Simulation summary

r2SCAN predicts that Ga1 Ge1 O3(0001) in P-31m has a ΔE_H* (functional used in this run) of -1.62 eV.